Computed values

Within rev-vdW-DF2, COOH on Al/Cu-terminated θ-CuAl2(101) is found to have a d_min(O–Al), adsorbate O to surface Al of 1.83 Å, a d_min(C–Cu), adsorbate C to surface Cu of 1.95 Å, a longest O-C bond length in the adsorbate of 1.33 Å and an oxygen–hydrogen bond length in the adsorbate of 0.98 Å.